dried non-crystalline SiO2 with strained, surface-exposed Si and free OH at an areal density of 1.4 nm⁻², surface O atom (bonded to Si, and to Si of the adsorbate; 0.8 Å below the adsorbate-free surface's top heavy atom) beside reacted Si(nPr)Cl3 (split into C3H7Cl2Si (on O) and Cl (on Si)), coverage 0.69 per nm² by HSE06 ΔSCF on r2SCAN+rVV10 geometries (remark: its lab check passed, but had no case like this; one small patch, and a learned potential made the glass; the surface is metastable, as it has a lower form; other products may be lower) -> core-level O 1s binding energy (from the vacuum level of the adsorbate-free surface, calibrated to one measured line) 537.97 eV, core-level O 1s binding-energy shift (relative to the substrate's own line) -0.18 eV
amorphous HfO2 with 6.7 OH per nm², surface O atom (bonded to H and Hf, and to Al of the adsorbate; donating an H bond to O; 0.1 Å below the adsorbate-free surface's top heavy atom) beside the adsorbed product of the step O-H* + AlEt3 → O-AlEt2* + C2H6, coverage 0.84 per nm² by HSE06 ΔSCF on r2SCAN+rVV10 geometries (remark: its lab check passed, but had no case like this; one small patch, and a learned potential made the glass; the product may have lower forms) -> core-level O 1s binding energy (from the vacuum level of the adsorbate-free surface, calibrated to one measured line) 536.10 eV, core-level O 1s binding-energy shift (relative to the substrate's own line) 1.75 eV
a-Al2O3 with OH coverage of 7.2 nm⁻², surface O atom (bonded to 3 Al; accepting an H bond from O; 2.9 Å below the adsorbate-free surface's top heavy atom) beside intact adsorbed GeCl4, coverage 0.90 per nm² by HSE06 ΔSCF on r2SCAN+rVV10 geometries (remark: its lab check passed, but had no case like this; one small patch, and a learned potential made the glass; the surface is metastable, as it has a lower form; a bond of the surface opens) -> core-level O 1s binding energy (from the vacuum level of the adsorbate-free surface, calibrated to one measured line) 536.02 eV, core-level O 1s binding-energy shift (relative to the substrate's own line) 0.03 eV